* Al$_{3}$PAs$_{2}$ (P3m1), neutral Al vacancy (next to 3 As and 1 P), 24-atom cell, from the pure elements: GGA-PBE (remark: doubtful) E$_{f}$ 3.86 eV
* Ta2AsP (Imm2), neutral P vacancy, 36-atom cell, from the pure elements: r²SCAN (remark: doubtful: it includes the strain energy of another functional's geometry) E$_{f}$ 4.75 eV
* SiGe$_{5}$N$_{8}$ (Pm), neutral N vacancy (site 3 of 8), 28-atom cell, from the pure elements: PBE+D3(BJ) (remark: doubtful: it includes the strain energy of another functional's geometry) E$_{f}$ 2.35 eV
* V$_{3}$S$_{4}$ (P6$_{3}$/m), neutral S vacancy (6-fold site), 28-atom cell, S-rich: r²SCAN E$_{f}$ 2.79 eV